crystal  symmetry  system  functional  remark  highest zone-center phonon frequency [cm⁻¹]
BiCa4ClSe2  I4/mmm  -  MACE-MPA-0 (machine-learned potential)  without LO-TO splitting  222
GeO4Sn  Cmmm  -  DFT-PBEsol  without LO-TO splitting  774
C26H8I2F14N2O4  P-1  -  rVV10  without LO-TO splitting  3120
Ge2K2PbTe4  C2/m  -  SevenNet-0 (machine-learned potential)  without LO-TO splitting  151
CoCu3  Immm  -  MACE-MPA-0 (machine-learned potential)  without LO-TO splitting  245
CrGaMn2O6  R3  -  PET-OMat-S (machine-learned potential)  without LO-TO splitting  619
hexagonal potassium bismuthide  P63/mmc  under an applied pressure of 1 GPa  PET-OMAD-S+D3(BJ) (machine-learned potential)  without LO-TO splitting  152
CoMnMoTi  P4mm  -  PET-OMat-S (machine-learned potential)  without LO-TO splitting  285
AlNaTe2  I-42d  -  DFT (LDA)  without LO-TO splitting  344
Ba3Se4Zn  R-3c  -  MACE-MPA-0 (machine-learned potential)  without LO-TO splitting  229
C5FeS5  C2/c  -  rVV10  without LO-TO splitting  1371
BeAg2GeTe4  Ama2  -  PET-MAD-S 1.6 (machine-learned potential)  without LO-TO splitting  435
divanadium nitride  P42/mnm  -  DFT-PBEsol  without LO-TO splitting  697
Mn2WZn  P4/mmm  -  DFT-r2SCAN  doubtful; without LO-TO splitting  222
In5Sb3S3  Pmm2  -  PET-OMAD-S (machine-learned potential)  without LO-TO splitting  356
tungsten diarsenide  I4/mcm  -  DFT-PBEsol  without LO-TO splitting  252